DFT results

Compound & Space group & Method & Result \\
\hline
B33 HfPt & - & r2SCAN meta-GGA & maximum ρλ over the transport axes 20.9 ×10⁻¹⁶ Ω m² \\
Mn2Pd6Pt & C2/m & r2SCAN meta-GGA & N(EF) with SOC 0.85 per eV per atom \\
C7H5BrO2 & P21/c, #14 & r²SCAN+rVV10 & enthalpy of formation -0.22 eV/atom \\
Ag6NbF12 & R-3 & r2SCAN meta-GGA & Ag 4d partial density of states at the Fermi level per eV per Ag atom 0.77; Nb 4d partial density of states at the Fermi level per eV per Nb atom 0.041; F 2p partial density of states at the Fermi level per eV per F atom 0.15 \\
YNiCuSi2 & I-4m2 & r2SCAN meta-GGA & NN Cu–Si separation 2.33 Å; NN Ni–Si separation 2.33 Å; NN Y–Si separation 3.04 Å \\
Sn5F12 & P21/c & r2SCAN meta-GGA & atomic volume 16.7 A^3/atom \\
Cr3S4 & Fd-3m, #227 & r2SCAN meta-GGA & wavelength of the reflectance dip 460 nm; reflectance at the dip 21 % \\
NaCrPuO6 & P21/c, #14 & r2SCAN meta-GGA & effective mass of electrons 19.00 m_0 \\